At the r2SCAN's bands with HSE06's correction to the gap (with spin-orbit coupling) level, beta-platinic oxide in #58 (temperature: 600, doping: 21) shows a computed band gap (+) or band overlap (−) with spin–orbit coupling of 2.02 eV.
At the r2SCAN's bands with HSE06's correction to the gap (with spin-orbit coupling) level, delafossite copper aluminum dioxide in #166 (temperature: 600, doping: 21) shows a computed band gap (+) or band overlap (−) with spin–orbit coupling of 3.48 eV.